Calculated properties

berthierite (FeSb2S4) / r2SCAN meta-GGA / vibrational Helmholtz energy A_vib at 50 K: 32 meV per atom / vibrational Helmholtz energy A_vib at 100 K: 28 meV per atom / vibrational Helmholtz energy A_vib at 200 K: 8 meV per atom / vibrational Helmholtz energy A_vib at 298 K: -22 meV per atom / vibrational Helmholtz energy A_vib at 600 K: -157 meV per atom / vibrational Helmholtz energy A_vib at 1000 K: -396 meV per atom
CuAlCl4 [P-42c] / r2SCAN meta-GGA / vibrational Helmholtz energy A_vib at 200 K: 8 meV per atom
CdGa4Sb4S [R3m] / r²SCAN+rVV10 / vibrational Helmholtz energy A_vib at 200 K: -1 meV per atom
Mn2RhSe4 [Cm] / r2SCAN meta-GGA / vibrational Helmholtz energy A_vib at 200 K: 2 meV per atom
BaAg2SiSe3S [P1] / r²SCAN+rVV10 / vibrational Helmholtz energy A_vib at 200 K: -5 meV per atom
ordered MgTe0.8S0.2 [I-4m2] / r²SCAN+rVV10 / vibrational Helmholtz energy A_vib at 200 K: 5 meV per atom
Se2F [P1] / r²SCAN+rVV10 / vibrational Helmholtz energy A_vib at 200 K: 4 meV per atom
Cu(NO3)2 [P-1] / r²SCAN+rVV10 / vibrational Helmholtz energy A_vib at 600 K: 6 meV per atom